First-principles data

With optB88-vdW, we obtain for Ti4Pt3 (R-3) a density of states within about 0.4 eV of the Fermi energy of 1.071 states/eV per atom.
Calculations on a 2D form of Ga₂Se₃ (C2/m) (thickness of 2 layers) with HISS yield a CBM effective mass of 0.20 m0.
Calculations on Sc₃Hf₂NbN₆ (C2/m) with HSE (remark: doubtful: it includes the strain energy of another functional's geometry) yield an E_form of -1.9 eV per atom.
With r²SCAN, we obtain for InGaAl₂N₄ (I-4) an a-axis length of 4.570 angstrom and a c of 9.038 angstrom.
With GGA-PBEsol, we obtain for the (100) surface of MgZn2SSe2 (I-4m2) (9.9 Å film) a surface energy γ of 0.5 J m⁻².
Calculations on Zr₄Sn₄Fe₂CoNi (P4) with PBEsol+DMFT yield a largest lasting magnetic moment of any d shell in the paramagnetic regime of 0.799 Bohr magnetons, a largest instantaneous d-shell magnetic moment of 1.892 Bohr magnetons and a QP mass enhancement of 1.661.
With revTPSS, we obtain for Cr₂Se₂ClI (Pmm2) (remark: doubtful: the gap is so narrow that the bands may be inverted) a CBM effective mass of 0.49 m0.
Calculations on V(Mo) (q = 0) (next to 2 S and 4 Se) in Mo₃ReS₆Se₂ (Pmm2) (24-atom simulation cell) with r²SCAN yield a density of states within about 0.4 eV of the Fermi energy of 0.545 states/eV per atom.
With HSE, we obtain for a (11-20)-oriented surface of Ti₄AuInC₂ (P-6m2) (6.1 Å thick film) a calculated energy gap of 0.0 eV.
With r²SCAN, we obtain for the (11-20) surface of LaNiO6I (P312) (10.4 Å film) an E_vac − E_CBM of 5.6 eV.
Calculations on a (1 1 0)-oriented surface of BaCa₃Se₄ (P4/mmm) (6.1 Å thick film) with r²SCAN yield an E_vac − E_CBM of 1.9 eV.
Calculations on a (0 0 1)-oriented surface of NiAu₂Sn₄ (C2/m) (11.5 Å thick film) with r²SCAN+rVV10 yield a density of states within about 0.2 eV of the Fermi energy of 0.395 states/eV per atom.
Calculations on the (010) surface of MgCoAs (Pnma) (3.9 Å film) with HISS (remark: doubtful: it includes the strain energy of another functional's geometry) yield a surface energy γ of 1.2 J m⁻².
With HSE, we obtain for KFeCl₃ (C2/m) a highest spin magnetic moment among all atomic sites of 3.401 Bohr magnetons. As measured, KFeCl3 (Pnma) has an ordered moment of 4.1 μB (for Fe, 4.2 K, neutron diffraction).
Calculations on a (11-20)-cut slab of Zr₂WVC₄ (≈8 Å thick, Zr → Ta substitution at the outermost Zr sites) with HSE (remark: doubtful: the cells may differ in a second way, such as a distortion that only some of them made, so their differences needn't come from the stated change) yield a work function Φ of 4.1 eV.
Calculations on Zr(Ti) in MgTi₃N (R-3m) (substitution level 1/21) with SG4 yield a density of states within about 0.4 eV of the Fermi energy of 0.742 states/eV per atom.
With HSE, we obtain for the (100) surface of CaCuPtGe2 (I-4m2) (6.3 Å film) a work function Φ of 3.9 eV.
Calculations on a (0 1 0)-oriented surface of La₂Mn₂CGe₂ (C2/m) (4.1 Å thick film) with HSE yield a calculated energy gap of 0.0 eV.
With SOGGA11, we obtain for a neutral Zn-on-Ge antisite (5-fold site) in Sr2ZnGa4Ge3 (P-4m2) (30-atom cell) a density of states within about 0.4 eV of the Fermi energy of 0.306 states/eV per atom.
Calculations on V(Si) (q = 0) (site 1 of 2) in a sheet of SiAs₂ (48-atom simulation cell) with GGA-PBEsol yield an ionization energy of 4.9 eV.
Calculations on Liᵢ (q = 0) in LuF₃ (Pm-3m) (Lu-rich limit, 32-atom supercell) with r²SCAN yield an E_f of 0.8 eV.
Calculations on Zr(La) in CaLa₂Ag₆ (P6/mmm) (substitution level 1/6) with SevenNet-l3i5 (machine-learned potential) yield a substitution energy of 1.5 eV.
With HSE, we obtain for the (11-20) surface of In2S3 (R-3c) (9.9 Å film) a mean nearest-neighbor separation of 2.513 angstrom, a vertical distance between the film's topmost and bottommost nuclei of 9.503 angstrom and a smallest interatomic separation of 2.441 angstrom.
With r²SCAN, we obtain for Zn₂InSiAs₄ (Fmm2) an atomic volume of 23 A^3/atom.
With r²SCAN, we obtain for O(C) in TiTa₂C₂ (C2/c) (substitution level 1/12) a substitution energy of -2.3 eV.
Calculations on a (1 1 0)-oriented surface of Ti₅CN₄ (I4/mmm) (4.2 Å thick film) with r²SCAN+rVV10 yield a surface energy γ of 1.9 J m⁻².
With GGA-PBEsol, we obtain for CuHfNS (R-3m) a lowest zone-center optical phonon frequency (negative if imaginary) of 77.69 cm^-1.
Calculations on Hg(Te) (q = 0) (site 4 of 6) in Cd₃HgZn₂Te₆ (P3m1) (36-atom simulation cell) with HSE yield a calculated largest gap near EF of 0.591 eV and a calculated energy separation between the highest filled and lowest empty states of 0.000 eV.
Calculations on GaAl₃SbPAs₂ (Amm2) with PET-OMat-S (machine-learned potential) yield a polycrystalline shear modulus in the Voigt-Reuss-Hill approximation of 36.35 GPa, an isotropic Young's modulus in the Voigt–Reuss–Hill (VRH) scheme of 91.35 GPa, a highest Γ-point phonon frequency of the simulation cell of 382.2 cm^-1, an E_mix (ref. GaAl₃P₂As₂ and GaAl₃Sb₂As₂, both Amm2) of 11.80 meV/atom, a νH of 0.256 and an empirically predicted hardness HV of 5.490 GPa.
Calculations on Al(Cd) (next to 4 S) in Cd₂Zn₃S₃Se₂ (R3m) (Al doping level: 25%) with r²SCAN (remark: doubtful) yield a calculated largest gap near EF of 0.705 eV.
With r²SCAN, we obtain for a (1 0 0)-oriented surface of FeCu₈ (I4/mmm) (7.6 Å thick film) (remark: not the ground state) a surface energy γ of 1.8 J m⁻².
With HSE, we obtain for the (110) surface of Cs2RbScF6 (Fm-3m) (9.9 Å film) a calculated energy gap of 7.1 eV.